Simulation summary

| Crystal | Symmetry | System | Method | Remark | ²⁹Si isotropic hyperfine coupling constant [MHz] | Anisotropic ²⁹Si hyperfine constant b (A∥ = a + 2b) [MHz] |
|---|---|---|---|---|---|---|
| diamond cubic elemental silicon | - | pair made of a substitutional S atom and a substitutional As atom, charge 0, spin 1/2, about Cs symmetry, nucleus: Si with 1 S at 2.30 Å and 3 Si at 2.33 to 2.35 Å, with the most spin, mean of 2 alike | r²SCAN on HSE06 geometries | the cell is far too small for this state; the isotropic part lacks core polarization | -40.0 | -9.86 |
| 3C-carborundum | - | vanadium-for-Si substitution, 3C polytype, charge -1, spin 1, about Td symmetry, nucleus: Si with 4 C at 1.89 Å, 5.34 Å from the atom with the most spin, mean of 12 alike | DFT-HSE06 | the isotropic part lacks core polarization | -0.48 | -0.09 |
| β-Si3N4 | P63/m | B on Si's site next to Mg on Si's site, charge -2, spin 1/2, about Cs symmetry, nucleus: Si with 4 N at 1.73 to 1.77 Å, 3.19 Å from the atom with the most spin, mean of 2 alike | r²SCAN on HSE06 geometries | the isotropic part lacks core polarization | 3.46 | -0.67 |
| zinc blende SiGe | - | Mn-for-Si substitution, an ordered alloy, charge 0, spin 3/2, about C3v symmetry, nucleus: Si with 4 Ge at 2.40 to 2.41 Å, 3.92 Å from the atom with the most spin, mean of 6 alike | PBEsol on HSE06 geometries | may be spin-contaminated; sensitive to the k-mesh; the isotropic part lacks core polarization | -4.60 | 0.28 |
| α-quartz SiO2 | P3221 | B on Si's site next to interstitial Na, charge +1, spin 1/2, about C1 symmetry, nucleus: Si with 4 O at 1.59 to 1.67 Å, 1.67 Å from the atom with the most spin | r²SCAN on HSE06 geometries | not fully relaxed; the isotropic part lacks core polarization | 36.5 | -0.60 |
| sinoite (disilicon dinitride oxide) | - | pair made of a B-for-Si substitution and a B-for-Si substitution, charge -1, spin 1/2, about C1 symmetry, nucleus: Si with 1 O at 1.62 Å and 3 N at 1.71 to 1.79 Å, 1.79 Å from the atom with the most spin | r²SCAN on HSE06 geometries | the isotropic part lacks core polarization | 33.4 | -0.51 |
| HfSiO4 | I41/amd | Si on Hf's site next to a vacancy of Hf, charge -1, spin 1/2, about C1 symmetry, nucleus: Si with 4 O at 1.61 to 1.70 Å, 1.7 Å from the atom with the most spin | r²SCAN on HSE06 geometries | the isotropic part lacks core polarization | 33.1 | -0.88 |
| zircon (ZrSiO₄) | - | pair made of an O vacancy defect and an O vacancy defect, charge -3, spin 1/2, about C1 symmetry, nucleus: Si with 4 O at 1.59 to 1.64 Å, 3.21 Å from the atom with the most spin | DD-PBE0 on HSE06 geometries | the isotropic part lacks core polarization | -18.3 | -1.19 |
| HfO₂ (hafnium dioxide) | Pca2₁ | pair made of a Si-for-Hf substitution and a C-for-O substitution, charge -1, spin 1/2, on the O site with 4 Hf at a mean 2.18 Å, about C1 symmetry, nucleus: Si with 3 O at 1.68 to 1.74 Å and 1 C at 1.86 Å, part of the defect, 1.86 Å from the atom with the most spin | DFT-HSE06 | this charge is never the stable one; the electron may be partly the host's own; the isotropic part lacks core polarization | 44.3 | -1.08 |
| theta-aluminium oxide | - | pair made of an O vacancy defect and a Si-for-Al substitution, charge 0, spin 1/2, on the Al site with 4 O at a mean 1.77 Å and the O site with 3 Al at a mean 1.79 Å, about C1 symmetry, nucleus: Si with 3 O at 1.70 to 1.75 Å and 1 Al at 2.45 Å, part of the defect, 3.27 Å from the atom with the most spin | DFT-HSE06 | the isotropic part lacks core polarization | -396 | -22.5 |
| bixbyite yttrium(III) oxide | - | pair made of a Si-for-Y substitution and a N-for-O substitution, charge -1, spin 1/2, on the Y site with 6 O at a mean 2.28 Å, about C1 symmetry, nucleus: Si with 3 O at 1.69 to 1.73 Å and 1 N at 1.74 Å, part of the defect, 3.77 Å from the atom with the most spin | PBEsol on HSE06 geometries | this charge is never the stable one; the isotropic part lacks core polarization | -22.7 | -0.72 |
| cubic boron nitride | - | pair made of a Si-for-B substitution and a C-for-N substitution, charge +1, spin 1/2, about C3v symmetry, nucleus: Si with 3 N at 1.69 Å and 1 C at 1.74 Å, part of the defect, 1.74 Å from the atom with the most spin | PBEsol on HSE06 geometries | probably depends on the cell's size; the isotropic part lacks core polarization | -48.7 | -10.4 |